Simulation summary

We ran PBEsol on NaZr₃Pd₂N in Fd3̄m and found that its bulk modulus is 130 GPa.